[r2SCAN (VASP)] germanium [Fd3̄m, No. 227], Au interstitial at the (111) ISF, net charge +1, measured from its minimum-energy position in the bulk (remark: not checked against measurements; the reference site may not be converged): site energy at 0.0 Å from the fault center with 6 Ge neighbors = -0.271 eV, E_seg (1.6 Å from the fault midplane, coordinated by 6 Ge, lowest of 2 distinct values) = -0.029 eV, highest of 2 different relative site energies adjacent to 6 germanium atoms at a distance of 1.6 Å from the middle of the fault = 0.034 eV, site energy at 3.2 Å from the fault center with 6 Ge neighbors = -0.108 eV, site energy at 4.6 Å from the fault center with 5 Ge neighbors = 0.228 eV, site energy at 4.9 Å from the fault center with 6 Ge neighbors = -0.022 eV
[HSE06 on r2SCAN geometries (VASP)] carborundum [P6₃mc, No. 186], lithium interstitial (Li_i) at a (0001) double Shockley SF (DSSF) with (6,2) stacking, polytype 4H, Zhdanov indices listed towards the silicon face, defect charge +1, with respect to its most favourable bulk site on whichever side of the polar fault is lower in energy (remark: not checked against measurements; uncertain by about 0.01 eV from the potential step across the fault): relative defect energy ΔE at a site neighbouring 4 C, 2.2 Å from the fault mid-plane on the anion-face side = 0.067 eV, relative defect energy ΔE at a site neighbouring 4 C, 4.7 Å from the fault mid-plane on the anion-face side = 0.009 eV
[r2SCAN (VASP)] scandium trialuminide [Pm3̄m, No. 221], Ta substituting for Sc at the (111) coherent twin boundary, mirror twin, relative to the corresponding bulk site (remark: not checked against measurements; the reference site may not be converged): site energy at 0.0 Å from the fault center with 12 Al neighbors = 0.100 eV, site energy at 2.3 Å from the fault center with 12 Al neighbors = 0.015 eV, site energy at 4.7 Å from the fault center with 12 Al neighbors = 0.045 eV
[r2SCAN (VASP)] boron monoarsenide [F4̄3m, No. 216], Sn substituting for As at the (111) coherent twin boundary, rotational twin, q = -1, referenced to the corresponding bulk site on the polar fault's low-energy side (remark: not checked against measurements; uncertain by about 0.005 eV from the potential step across the fault): E_site at d = 1.1 Å from the fault center (cation-face side, hexagonal layer) = -0.085 eV, E_site (cubic stacking, 1.7 Å from the fault midplane toward the anion face) = -0.011 eV, relative energy of the site with local cubic stacking 3.8 Å from the fault midplane on the cation-face side = -0.002 eV, E_site (cubic stacking, 4.5 Å from the fault midplane toward the anion face) = 0.031 eV, relative energy of the site with local cubic stacking 6.6 Å from the fault midplane on the cation-face side = -0.002 eV